formula, space group, system, functional, "Seebeck coefficient with 10¹⁹ electrons per cm³ at 900 K, with scattering in proportion to the density of states [μV/K]", "Seebeck coefficient with 10¹⁹ holes per cm³ at 900 K, with scattering in proportion to the density of states [μV/K]"
β-dimagnesium silicide, -, "temperature: 900, bands: hse06, doping: 19", "Boltzmann transport with scattering in proportion to the density of states (r2SCAN's bands fitted to HSE06's, with spin-orbit coupling)", -289, 113
Ga2SiTe, No. 122, "temperature: 900, bands: hse06, doping: 19", "Boltzmann transport with scattering in proportion to the density of states (r2SCAN's bands fitted to HSE06's, with spin-orbit coupling)", -415, 289
AuScS2, No. 166, "temperature: 900, bands: hse06, doping: 19", "Boltzmann transport with scattering in proportion to the density of states (r2SCAN's bands fitted to HSE06's, with spin-orbit coupling)", -479, 285
BiZn2VO6, No. 2, "temperature: 900, bands: hse06, doping: 19", "Boltzmann transport with scattering in proportion to the density of states (r2SCAN's bands fitted to HSE06's, with spin-orbit coupling)", -603, 527
Ba3Hf2O7, I4/mmm, "temperature: 900, bands: hse06, doping: 19", "Boltzmann transport with scattering in proportion to the density of states (r2SCAN's bands fitted to HSE06's, with spin-orbit coupling)", -426, 640